First-principles data

crystal  system  method  calculated minimum vertical band gap [eV]
SnS2  sheet  PBE+SOC  1.867
zircon-type ScPO4  under uniaxial strain of +1.5% in the [110] direction  HSE06  7.092